Formula, Case, Theory, Remark, Oxygen 1s core-level binding energy minus its mean value in the film without defects [eV]
low-density amorphous InGaZnO4 (5.24 g/cm³), "O atom (neighbours Ga at 1.84 Å (which has 4 O), Zn at 1.91 Å (4 O), Zn at 1.97 Å (5 O), In at 2.63 Å (4 O); H at 2.05 Å; 2.05 Å from the defect) at an O vacancy holding one H (charge -1; as H on metal; the missing O was bonded to 1 In, 2 Ga and 1 Zn; nearest metals Zn at 1.6 Å, In at 2.0 Å, Ga at 2.3 Å, In at 3.2 Å and Ga at 3.4 Å)", r2SCAN ΔSCF, "not checked against measurements; a learned potential made the glass; it may ionize in a larger cell; metals trap two of the electrons, and in HSE06 such forms are almost never as stable as charge +1; without the cell's charged background, about 0.2 eV higher per unit of positive charge", -0.47